Compound & Functional & Remark & Result \\
\hline
a-In0.69Zn0.22Sn0.09O1.43 & r²SCAN+rVV10 & a learned potential made the glass & density 6.628 g/cm³; Young's modulus 99.3 GPa; mean coordination of the cations 5.36; mean bond length 2.123 Å; formation energy -1.72 eV/atom \\
B39Ta11W50 metallic glass & DFT (r2SCAN) & a learned potential made the glass & density 15.46 g/cm³; mean coordination 11.3; mean bond length 2.604 Å; formation energy -0.0431 eV/atom \\
a-Zn0.62Ga0.38O1.19 & r²SCAN+rVV10 & a learned potential made the glass & density 5.366 g/cm³; Young's modulus 94.1 GPa; mean coordination of the cations 4.25; mean bond length 1.943 Å; formation energy -1.74 eV/atom \\
Ca65Mg9Pd5Zr21 metallic glass & DFT (r2SCAN) & a learned potential made the glass & density 2.479 g/cm³; mean coordination 12.1; mean bond length 3.650 Å; formation energy 0.0581 eV/atom \\
a-SiAlOxNy (Si:Al = 69:31, O:N = 52:48) & r²SCAN+rVV10 & a learned potential made the glass & density 2.862 g/cm³; Young's modulus 169 GPa; mean coordination of the cations 4.08; mean bond length 1.739 Å; formation energy -2.04 eV/atom \\
amorphous Ta48Hf26La15Nb11 oxide & r²SCAN+rVV10 & a learned potential made the glass & density 7.596 g/cm³; Young's modulus 100 GPa; mean coordination of the cations 6.20; mean bond length 2.113 Å; formation energy -3.30 eV/atom \\
B10Fe85P5 metallic glass & DFT (r2SCAN) & a learned potential made the glass & density 7.335 g/cm³; mean coordination 12.3; mean bond length 2.530 Å; formation energy 0.0281 eV/atom \\
a-S31Sb60Si9 & r²SCAN+rVV10 & a learned potential made the glass & density 4.749 g/cm³; Young's modulus 25.2 GPa; mean coordination 2.85; mean bond length 2.644 Å; formation energy -0.138 eV/atom \\